Calculated properties

With B3LYP-D4/C-PCM, we obtain for the fourth transition state in the aqueous cleavage of the Si-N bond of Si(NHSiH3)2(OH)-NHSiH3 (a cluster model of silicon nitride) by HF with H3PO4 (3 further explicit waters, etchant at 1 mol/L, its parts already together, associative path; at this point: Si-O breaks) a Si-N distance (bond to the leaving group) of 1.730 Å and a magnitude of the imaginary frequency of 74 cm-1. With B3LYP-D4/C-PCM, we obtain for the intermediate in the aqueous cleavage of the Si-N bond of Si(OH)-NH at a corner of the cage Si4(NH)6, whose other corners bear H (a cluster model of silicon nitride) by acid hydrolysis with H3O⁺ (3 further explicit waters, etchant at 1 mol/L, associative path; at this point: adduct) a Si-N distance (bond to the leaving group) of 2.050 Å. Calculations on the second transition state in the aqueous cleavage of the Si-N bond of Si(NH2)2F-NHSiH3 (a cluster model of silicon nitride) by HF2⁻ (4 further explicit waters, etchant at 1 mol/L, associative path; at this point: H transfer) with B3LYP-D4/C-PCM yield a Si-N distance (bond to the leaving group) of 1.734 Å and a magnitude of the imaginary frequency of 424 cm-1. With B3LYP-D4/C-PCM, we obtain for the fourth transition state in the aqueous cleavage of the Si-N bond of Si(NH2)3-N(SiH3)2 (a cluster model of silicon nitride) by H3PO4 with H3O⁺ (3 further explicit waters, etchant at 1 mol/L, its parts already together, associative path; at this point: H transfer) a Si-N distance (bond to the leaving group) of 1.804 Å and a magnitude of the imaginary frequency of 796 cm-1. With B3LYP-D4/C-PCM, we obtain for the third intermediate in the aqueous cleavage of the Si-N bond of Si(OSiH3)2(NH2)-NHSiH3 (a cluster model of silicon oxynitride) by F⁻ (3 further explicit waters, etchant at 1 mol/L, associative path; at this point: adduct) a Si-N distance (bond to the leaving group) of 1.817 Å, a Si-F distance (new bond) of 1.739 Å and an angle between the new bond and the bond to the leaving group of 90 degrees. With B3LYP-D4/C-PCM, we obtain for the second intermediate in the aqueous cleavage of the Si-N bond of Si(NHSiH3)2F-NHSiH3 (a cluster model of silicon nitride) by water (helped by H2PO4⁻) (3 further explicit waters, etchant at 1 mol/L, associative path; at this point: adduct) a Si-N distance (bond to the leaving group) of 1.780 Å, a Si-O distance (new bond) of 1.813 Å and an angle between the new bond and the bond to the leaving group of 92 degrees. With B3LYP-D4/C-PCM, we obtain for the first transition state in the aqueous cleavage of the Si-N bond of SiH(NH2)2-NHSiH3 (a cluster model of hydrogen-rich nitride or polysilazane) by acid hydrolysis with H3O⁺ (3 further explicit waters, etchant at 1 mol/L, associative path; at this point: Si-O forms) a Si-N distance (bond to the leaving group) of 1.703 Å, a magnitude of the imaginary frequency of 40 cm-1, a Si-O distance (forming bond) of 2.630 Å and an angle between the forming bond and the bond to the leaving group of 85 degrees. With B3LYP-D4/C-PCM, we obtain for the fourth transition state in the aqueous cleavage of the Si-N bond of Si(NH2)3-N(SiH3)2 (a cluster model of silicon nitride) by water (helped by NH4⁺) (3 further explicit waters, etchant at 1 mol/L, associative path; at this point: 2 H transfers) a Si-N distance (bond to the leaving group) of 1.826 Å and a magnitude of the imaginary frequency of 1023 cm-1. Calculations on the third intermediate in the aqueous cleavage of the Si-N bond of Si(CH3)(NH2)2-NHSiH3 (a cluster model of SiCN) by HF with H3O⁺ (3 further explicit waters, etchant at 1 mol/L, its parts already together, associative path; at this point: adduct) with B3LYP-D4/C-PCM yield a Si-N distance (bond to the leaving group) of 2.004 Å, a Si-F distance (new bond) of 1.654 Å and an angle between the new bond and the bond to the leaving group of 86 degrees. With B3LYP-D4/C-PCM, we obtain for transition state 1 of the Si(NH2)3-NHBH2 + OH⁻ reaction in water (Si–N scission, cluster model of SiBN) (3 further explicit waters, etchant at 1 mol/L, associative path; at this point: Si-O forms and H transfer) a Si-N distance (bond to the leaving group) of 1.806 Å, a magnitude of the imaginary frequency of 155 cm-1, a Si-O distance (forming bond) of 2.280 Å and an angle between the forming bond and the bond to the leaving group of 178 degrees. With B3LYP-D4/C-PCM, we obtain for the fifth intermediate in the aqueous cleavage of the Si-N bond of Si(NH2)3-NHSiH3 (a cluster model of silicon nitride) by water (helped by H3PO4) (3 further explicit waters, etchant at 1 mol/L, associative path; at this point: adduct) a Si-N distance (bond to the leaving group) of 1.994 Å, a Si-O distance (new bond) of 1.677 Å and an angle between the new bond and the bond to the leaving group of 91 degrees. Calculations on the third transition state in the aqueous cleavage of the Si-N bond of Si(NH2)3-NHCH3 (a cluster model of SiCN) by water (helped by H3PO4) (3 further explicit waters, etchant at 1 mol/L, associative path; at this point: Si-N breaks) with B3LYP-D4/C-PCM yield a Si-N distance (bond to the leaving group) of 2.885 Å and a magnitude of the imaginary frequency of 69 cm-1.